First-principles data

formula  symmetry  functional  result  lab value
ordered Sr0.5Ca0.5S  R-3m  r²SCAN+rVV10  smallest vertical gap to the next band up among states near the conduction band edge 2.77 eV; m*_e along the lightest axis 0.42 m₀; largest principal value of the conduction-band effective mass tensor 0.42 m₀; splitting between the spin-up and spin-down conduction band minima 0.00 eV; vertical energy gap from the conduction band edge to the next band up 3.02 eV; minimum splitting between the top two valence bands near the VBM 0.00 eV  -
srilankite ZrTi2O6  -  DFT-r2SCAN  calculated density 4.95 g cm⁻³; energy of cohesion 7.03 eV per atom  density 4.77 g/cm³ (srilankite)